| Compound | Symmetry | Case | Functional | Remark | Result | measured |
|---|---|---|---|---|---|---|
| ScPtAu | I4mm | - | DFT-PBEsol | - | enthalpy of formation -0.91 eV atom⁻¹ | - |
| Cs2BeO2 | I4/mmm | - | MACE-MPA-0 (machine-learned potential) | - | cell volume per atom 25.8 Å^3/atom | - |
| LiScSn2O6 | R3 | uniaxial strain ∥ [0001]: -2.4% | rigid-ion Morse (force field) | without LO-TO splitting | highest-frequency Γ mode without LO–TO splitting 808 cm-1 | - |
| aluminum monoselenide | Fm-3m | - | DFT-PBEsol | - | cell volume per atom 19.7 Å^3/atom | - |
| RbCrF6 | R-3 | -3.6% biaxial strain in the (0001) plane, other dimensions held | DFT-PBEsol | - | net magnetization 0.12 μ_B/atom | - |
| CaReF6 | R-3 | +2% (11-20) biaxial strain, out-of-plane dimension fixed | DFT-PBEsol | - | calculated bandgap energy 1.51 eV | - |
| PbHgS2 | P3m1 | - | v2-sregTM | - | calculated minimum vertical band gap 0.694 eV | - |
| CaMoO4 | Cmcm | - | DFT-r2SCAN | - | enthalpy of formation -2.71 eV atom⁻¹ | CaMoO4 (I41/a): formation enthalpy = -372.3 kcal/mol (298 K) |